Simulation summary

- ZrIrAs (space group #157): GGA-PBEsol density of states within about 0.4 eV of the Fermi energy 0.605 states/eV per atom
- Sb8Te3 (space group #12): TM density of states within about 0.4 eV of the Fermi energy 0.195 states/eV per atom
- W2Mo2Co (space group #1): BEEF-vdW density of states within about 0.4 eV of the Fermi energy 0.946 states/eV per atom, degree of spin polarisation around EF -9.82 %, largest local spin magnetic moment μ_spin 1.430 Bohr magnetons
- Ti7Co6 (space group #166): HSE density of states within about 0.4 eV of the Fermi energy 0.719 states/eV per atom
- ZrAgCu (space group #187), neutral carbon at an interstitial site, calculated in a cell of 36 atoms: HSE density of states within about 0.4 eV of the Fermi energy 0.492 states/eV per atom
- Mg4Pd2Sn5 (space group #10), neutral vacant magnesium site (next to 4 Pd), calculated in a cell of 33 atoms: AM05 density of states within about 0.4 eV of the Fermi energy 0.393 states/eV per atom
- Hf5Ru6Sn (space group #71), hafnium-site scandium (site 2 of 3), 5% Sc doping: GGA-PBEsol density of states within about 0.4 eV of the Fermi energy 0.186 states/eV per atom
- HfZrMoRh (space group #216), rhodium-site silver, on 1 of 8 sublattice sites: r²SCAN density of states within about 0.4 eV of the Fermi energy 0.744 states/eV per atom
- Ti2Pt12ZnGa (space group #139): r²SCAN density of states within about 0.4 eV of the Fermi energy 0.527 states/eV per atom, enthalpy of mixing ΔH_mix from the P4/mmm end members TiPt6Ga and TiPt6Zn -1.933 meV per atom
- VNbO4 (space group #187), neutral vacant niobium site, calculated in a cell of 24 atoms: EV93 density of states within about 0.4 eV of the Fermi energy 0.404 states/eV per atom, degree of spin polarisation around EF -7.31 %, total spin moment ms of the cell 3.543 Bohr magnetons, largest local spin magnetic moment μ_spin 0.918 Bohr magnetons
- ZnCuSn2O6 (space group #146): LDA density of states within about 0.4 eV of the Fermi energy 0.302 states/eV per atom, degree of spin polarisation around EF -69.69 %, largest local spin magnetic moment μ_spin 0.588 Bohr magnetons
- ScBiRu2O6 (space group #146), neutral vacant ruthenium site (site 1 of 2), calculated in a cell of 30 atoms: r²SCAN (remark: doubtful: the average over energy may be far from the value at the Fermi level itself, and can even change the other way) density of states within about 0.4 eV of the Fermi energy 0.652 states/eV per atom
- Pd3AuBi2Sb6 (space group #148): HISS density of states within about 0.4 eV of the Fermi energy 0.331 states/eV per atom
- ZrNb2Al (space group #123), neutral vacant zirconium site, calculated in a cell of 32 atoms: GGA-PBEsol density of states within about 0.4 eV of the Fermi energy 0.955 states/eV per atom
- Ti5GaSi2 (space group #140), neutral vacant gallium site, calculated in a cell of 32 atoms: r²SCAN density of states within about 0.4 eV of the Fermi energy 1.091 states/eV per atom
- BaPd2Al (space group #166), neutral vacant barium site, calculated in a cell of 52 atoms: MS0 density of states within about 0.4 eV of the Fermi energy 0.446 states/eV per atom
- ScMnCo2C (space group #10), neutral vacant scandium site, calculated in a cell of 30 atoms: GGA-PBEsol density of states within about 0.4 eV of the Fermi energy 0.762 states/eV per atom, degree of spin polarisation around EF -39.87 %, total spin moment ms of the cell 14.85 Bohr magnetons, largest local spin magnetic moment μ_spin 1.705 Bohr magnetons
- La2Ag3GaAl4 (space group #115), neutral antisite aluminum on the lanthanum sublattice, calculated in a cell of 30 atoms: HSE density of states within about 0.4 eV of the Fermi energy 0.358 states/eV per atom
- Hf4SbAs2P (space group P-6m2), Pb substituting for Sb, 1 in 4: optB88-vdW density of states within about 0.4 eV of the Fermi energy 0.333 states/eV per atom
- hexagonal WC (space group P-6m2): r2SCAN+D3(BJ)-ATM+SOC density of states within about 0.4 eV of the Fermi energy 0.142 states/eV per atom
- Ti6PtGe2 (space group #189), neutral antisite platinum on the titanium sublattice (6-fold site), calculated in a cell of 27 atoms: r²SCAN density of states within about 0.4 eV of the Fermi energy 0.879 states/eV per atom
- RhPdCuIn (space group #216): r²SCAN density of states within about 0.4 eV of the Fermi energy 0.313 states/eV per atom
- Ag2CuTiS4 (space group #121): GGA-PBEsol (remark: doubtful: the average over energy may be far from the value at the Fermi level itself, and can even change the other way) density of states within about 0.4 eV of the Fermi energy 0.537 states/eV per atom
- MoCo2Al (space group #225), neutral antisite molybdenum on the cobalt sublattice, calculated in a cell of 32 atoms: r²SCAN density of states within about 0.4 eV of the Fermi energy 0.432 states/eV per atom, degree of spin polarisation around EF 84.45 %, total spin moment ms of the cell 20.66 Bohr magnetons, largest local spin magnetic moment μ_spin 1.415 Bohr magnetons